orthorhombic V3Rh5 [No. 38] by DFT (r2SCAN) => formation energy -0.4 eV/atom